Computed values

| Crystal | Space group | Case | Functional | Result |
|---|---|---|---|---|
| SnGe2 | P3m1, #156 | B_Ge center (next to 4 Ge), 1 in 16 | PBE | density of states within about 0.4 eV of the Fermi level 0.130 states/eV per atom |
| WSi2 | - | (0001) thin film, about 9 Å thick, with V for the outermost W | PBE | work function 4.08 eV |
| In3AlP4 | P3m1, #156 | (11-20) surface, 8.1 Å film | RPBE | electron affinity 3.38 eV |
| Si3Ge2Sn | P3m1, #156 | - | PBEsol | calculated smallest direct gap 0.177 eV |